First-principles data

DD-RSH-CAM run on Ge4Se3S [P-1], B on S's site, an ordered alloy finished: nearest-neighbour B–Ge distance, charge state -3 = 2.09 Å, off-center displacement of B (charge state -3) = 0.22 Å
r2SCAN meta-GGA run on V_O in a-In-Ga-Zn-O (In:Ga:Zn = 2:1:1), 171-atom supercell, sample 8 (remark: a learned potential made the glass; not checked against measurements) finished: mean relative energy of all O-site configurations, each locally relaxed only, vs. the lowest-energy structure found, charge +2 = 1.82 eV, spread (standard deviation) of the site energies over all O sites in charge state +2, each locally relaxed = 0.68 eV
r2SCAN meta-GGA run on amorphous Ga2O3, O atom (bonded to 4 Ga at 1.87 to 2.32 Å), quenched, defect-free, sample ID 1 (remark: such values missed their lab check; a learned potential made the glass; the sign means little, as η is near 1) finished: ¹⁷O quadrupole coupling constant (C_Q) = -2.23 MHz, EFG asymmetry parameter η = 0.94
HSE06 at r2SCAN's lattice run on monoclinic zirconium dioxide [P21/c, monoclinic], fluorine-silicon pair (FO–SiZr), charge -1, at a 4-fold site of O, C1 symmetry, atom: the defect's Si, with 3 O as neighbours finished: Einstein frequency along the stiffest axis (all other atoms fixed) = 446 cm-1
DD-RSH-CAM run on ZnInGaO4 [R3m], Ca on Ga's site finished: nearest-neighbour Ca–O distance, charge state +1 = 2.07 Å, off-center displacement of Ca (charge state +1) = 0.44 Å, nearest-neighbour Ca–O distance, charge state 0 = 2.11 Å, off-center displacement of Ca (charge state 0) = 0.07 Å, nearest-neighbour Ca–O distance, charge state -1 = 2.15 Å, off-center displacement of Ca (charge state -1) = 0.03 Å
HSE06 on r2SCAN+rVV10 geometries run on Lu-substituted Ga0.75Sc0.25N in the rocksalt structure (Lu cation-site fraction 4.17%), 0 GPa, Ga34Sc12Lu2N48 quasirandom supercell, single configuration (remark: the same calculation in r2SCAN+rVV10 missed its lab check) finished: relative energy with respect to the wurtzite phase = 497.7 meV per formula unit
PBEsol + Landauer transport run on Mo substituting for Si at the asymmetric 60° grain boundary (-9 3 4)/(-5 -1 20) in C11b MoSi2, lowest-energy of the configurations sampled, 6.63 antisite atoms nm⁻² (remark: the same calculation in r2SCAN missed its lab check on pure metals' clean boundaries; a lower structure may exist; sensitive to the cell, as the crystal has few channels) finished: specific resistance = 29.9 fΩ m², average reflection probability R for electrons incident from the (-9 3 4) grain = 79.0 %, average reflection probability R for electrons incident from the (-5 -1 20) grain = 82.8 %, Landauer G/A = 0.02709 ×10¹⁵ S/m²
r2SCAN meta-GGA run on trinickel aluminide (Ni3Al) [Pm-3m, cubic], hydrogen interstitial defect (H_i), H2 partial pressure of 1 bar, provided no compound precipitates (remark: not checked against measurements; run without spin, though r2SCAN would give the crystal moments; beyond the dilute limit, so only a formal value) finished: common logarithm of the equilibrium H-to-host atom ratio in solid solution at 100 °C = 2.7, common logarithm of the equilibrium H-to-host atom ratio in solid solution at 400 °C = -0.3, common logarithm of the equilibrium H-to-host atom ratio in solid solution at 800 °C = -1.6